Simulation summary

Q: What does SG4 give for ordered ZnP0.5Sb1.5 [Cmc21, orthorhombic]?
A: The calculated E_g is 0.00 eV.

Q: What does HSE06 give for the (10-10) surface of FeCo8Ni3 [P-31m] (11.1 Å film) (remark: doubtful: the run may have ended in a false, metastable or unconverged electronic or spin state)?
A: The E_vac − E_F is 4.25 eV.